r2SCAN meta-GGA run on ordered Ag3In0.25Al0.75 [P4/mmm] finished: a = 4.067 Å, length of lattice vector c = 16.54 Å
r²SCAN+D3(BJ) run on InAl5Se5S [Cm] (remark: doubtful) finished: CBM effective mass = 0.46 m_e
HSE12s run on VSCl [C2/m], 2D sheet, 1 layer (remark: doubtful: this k-mesh is coarse for a metal) finished: electron affinity = 4.53 eV
r²SCAN+D3(BJ)-ATM run on Mg3RhCu2 [P-3m1] finished: formation energy per atom = -0.22 eV per atom